First-principles data

Formula; Space group; Case; Functional; Remark; Computed VBM–CBM gap [eV]; measured
HgSe; Pmn21; -; sX-LDA; -; 0.53; HgSe (F-43m): band gap = 0.0 eV (zero-gap material)
Zn2La2SiGe; #20; -; HSE06 hybrid DFT; -; 0.00; -
BAl4PAs4; #8; -; HSE12s; -; 1.18; -
AgAsO3 (10-11) surface; #148; d_slab = 12.4 Å; HSE06 hybrid DFT; -; 2.51; -
Sc3SeS2 (100) surface; #71; d_slab = 7.4 Å; HSE06 hybrid DFT; -; 0.00; -
AlTi2C (11-20) surface; #160; d_slab = 7.6 Å; HISS; -; 0.00; bulk AlTi2C (MAX phase, P63/mmc): band gap = 0 eV (a metal, no gap)
FrRbCu2Te2; Cm; -; MS-B86bl; -; 0.69; -
Sc3As2S (010) surface; #71; d_slab = 10.7 Å; mBEEF; -; 0.00; -
Mo3V2Nb4 (10-10) surface; #164; d_slab = 15.5 Å; HISS; -; 0.00; -
WTi2VO8; Cmmm; (100) surface, 9.8 Å film; optPBE-vdW; not the ground state; 0.00; -
In2CoSc3; #123; -; PBEsol+DMFT; -; 0.00; -
IrV3 (110) surface; #225; d_slab = 10.5 Å; HISS+SOC; -; 0.00; bulk IrV3 (A15, Pm-3n): band gap = 0 eV (a metal, no gap)
Au4Nb (100) surface; #87; d_slab = 9.6 Å; PBEsol+DMFT; -; 0.00; -
SnO2; C2/m; -; HISS; -; 4.51; SnO2 (P42/mnm): band gap = 3.5 eV (approximate)
GaO; Imm2; -; HSEsol; -; 2.72; -
MoSeTe; Imm2; sheet, 1 layer; HSE06 hybrid DFT; -; 1.61; -
L12 Rh3Ti (111) surface; -; d_slab = 8.8 Å; DFT (PBEsol); -; 0.00; bulk Rh3Ti (Pm-3m): band gap = 0 eV (a metal, no gap)
Al5W2 (100) surface; #127; d_slab = 18.2 Å; HSE06 hybrid DFT; -; 0.00; -
CuNb2Si2 (100) surface; #71; d_slab = 12.8 Å; HSE03; -; 0.00; -
HfSeTe; #8; -; vdW-DF-cx; -; 0.00; -
Cr6ScGe6 (10-11) surface; #191; d_slab = 3.8 Å; HSE06 hybrid DFT; -; 0.00; -
BiSb7O4S8; I4mm; -; rev-vdW-DF2; doubtful; 0.23; -
Ir2SrSi2 (100) surface; #139; d_slab = 8.2 Å; BLYP; -; 0.00; -
Bi2ScS4Cl (010) surface; #12; d_slab = 7.8 Å; r²SCAN+D3(BJ)-ATM; -; 2.07; -